First-principles data

Task: estimate the r2SCAN+rVV10 result for ScNiAl2(001) surface [Cmcm, No. 63] (16.6 Å thick).
Answer: work function φ 4.09 eV

Task: estimate the hybrid DFT (HSE06) result for the (110) surface of Hf2ZnIn [P4/mmm] (8.5 Å film).
Answer: work function φ 3.96 eV

Task: estimate the DFT (PBEsol) result for Li2NbF6(10-11) surface [P-31m, No. 162] (12.5 Å thick).
Answer: work function φ 3.87 eV

Task: estimate the vdW-DF3-opt1 result for CuBiS2(100) surface [Fdd2, No. 43] (5.7 Å thick).
Answer: work function φ 5.20 eV

Q: What does DFT (PBEsol) give for Mg4Pd5Au(110) surface [P4/mmm, No. 123] (9.1 Å thick)?
A: The work function φ is 4.25 eV.

Task: estimate the DFT (PBEsol) result for a (100)-oriented film of Ca2MgPt2 (≈9 Å thick, Ca → Cd substitution at the outermost Ca sites).
Answer: work function φ 3.89 eV

Task: estimate the BEEF-vdW result for the (100) surface of YPt2GaSi [P4/nmm] (4.1 Å film).
Answer: work function φ 4.21 eV

Q: What does rev-vdW-DF2 give for SrNiGe3(100) surface [I4mm, No. 107] (8.7 Å thick)?
A: The work function φ is 4.02 eV.

Task: estimate the DFT (PBEsol) result for ZrAuGa(110) surface [F-43m, No. 216] (4.4 Å thick).
Answer: work function φ 4.06 eV

Task: estimate the DFT (r2SCAN) result for HfTa2Al2(101) surface [P4/mbm, No. 127] (10.8 Å thick).
Answer: work function φ 3.89 eV

Task: estimate the DFT (PBEsol) result for a (110)-oriented film of MoMnAs (~8 Å thick, indexed on the ordered crystal's axes, outermost Mn replaced by Cr).
Answer: work function φ 4.20 eV

Task: estimate the BEEF-vdW result for Ti5NbCo4(110) surface [P4/mmm, No. 123] (6.3 Å thick).
Answer: work function φ 4.25 eV

Task: estimate the DFT (PBEsol) result for the (110) surface of ScHfIr2 [P4/mmm] (6.6 Å film).
Answer: work function φ 4.36 eV

Q: What does optB86b-vdW give for a 2D form of VPdTe4 [Cm, No. 8] (2-layer stack) (remark: doubtful)?
A: The work function φ is 4.80 eV.

Q: What does hybrid DFT (HSE06) give for the (110) surface of Ag4Al3 [C2/m] (8.3 Å film)?
A: The work function φ is 4.22 eV.

Q: What does PBEsol+SOC give for a (110)-oriented film of LaSb (≈15 Å thick, La → Y substitution at the outermost La sites)?
A: The work function φ is 3.91 eV.